{"compound": "CoCl2(10-14) with one added CoCl2 unit", "system": "reaction Co(HCOO)2* → Co(HCOO)2(g) at the added Co atom (originally bonded to 4 Cl), 1.49 nm² cell", "method": "rev-vdW-DF2//r2SCAN+rVV10", "remark": "not checked against measurements; its electronic state is in doubt", "energy change on desorption of the etch product [eV]": 1.89}
{"compound": "a 4-atom Mg cluster on bare wurtzite ZnO(10-10)", "system": "lowest form found, unreacted with the surface", "method": "r2SCAN+rVV10", "remark": "this method missed its lab check; a larger cell may hold a lower, longer shape; rests on an intact structure that is metastable against reacting with the surface; the flat form isn't level", "dissociation energy for loss of one atom as an isolated adatom [eV]": -0.23}
{"compound": "*SiH₂F → *SiHF + *H on the Co/Si-terminated CoSi₂(110) facet", "method": "rev-vdW-DF2", "remark": "this method missed its lab check", "reaction barrier measured from the adsorbed reactant [eV]": 0.13}
{"compound": "gas-phase ligand exchange Ti(CH3)2Cp2 + AlH3 → TiH(CH3)2Cp + AlH2Cp", "method": "r2SCAN-D4//ωB97X-D3(BJ)", "remark": "not checked against measurements", "298 K enthalpy of the transition structure for elementary step 1 of 2 on the singlet PES relative to infinitely separated reactants [kJ mol⁻¹]": 32.8}
{"compound": "diamond(111) with one H on each top C atom", "system": "etch step (*C)3CH + HCl(g) → (*C)3CCl + H2(g) (HCl replacing H), 0.88 nm² cell", "method": "transition-state theory on r2SCAN+rVV10", "remark": "this method missed its lab check on barriers; the saddle may be that of another motion", "log₁₀ of the barrier-crossing rate (s⁻¹ per free site) from the gas phase at 25 °C and 1 Torr": -38.7, "log₁₀ of the barrier-crossing rate (s⁻¹ per free site) from the gas phase at 250 °C and 1 Torr": -20.0, "log₁₀ of the barrier-crossing rate (s⁻¹ per free site) from the gas phase at 600 °C and 1 Torr": -9.8, "log10 of the elementary-step rate constant in s⁻¹ from the adsorbed state at T = 25 °C": -32.9, "log10 of the elementary-step rate constant in s⁻¹ from the adsorbed state at T = 250 °C": -13.5}
{"compound": "Ti interstitial near the SiO₂/Si(001) interface (model 2)", "system": "1.0 Å into the Si from interface 1, bonded to 3 O + 1 Si at charge +2, bonded to 3 O + 1 Si at charge -1", "method": "r2SCAN meta-GGA", "remark": "one site in one model", "defect effective U parameter centered on charge state 0 [eV]": 0.31}
{"compound": "zinc-blende SiGe", "system": "Au_Si center, an ordered alloy, charge +1, spin 1, about C1 symmetry, nucleus: Ge with 3 Si at 2.39 to 2.40 Å and 1 Au at 2.50 Å, 2.5 Å from the atom with the most spin", "method": "HSE06 hybrid DFT", "remark": "the ground state is unsure; the isotropic part lacks core polarization", "⁷³Ge principal hyperfine coupling constant of smallest magnitude [MHz]": -12.3, "⁷³Ge hyperfine principal value A2 (ordered by magnitude) [MHz]": -12.9, "germanium-73 hyperfine interaction along the principal axis of strongest coupling [MHz]": -33.8}
{"compound": "reaction Ni(iPr-amd)2* → Ni(iPr-amd)* + iPr-amd* on Al/Ni-terminated NiAl(110) precovered with 1.8 CH3CH(CH2)CH3 per nm²", "system": "1.64 nm² cell, iPr-amd: N,N'-diisopropylacetamidinate", "method": "r2SCAN+rVV10//rev-vdW-DF2", "remark": "the same calculation in rev-vdW-DF2 missed its lab check on clean surfaces' barriers; the barrier may be far too high, as the path may not begin at the reactant's lowest pose; the surface itself rearranges; the layer rearranges into a higher form than its reference, and a lower one may exist", "reaction barrier measured from the adsorbed reactant [eV]": 1.50}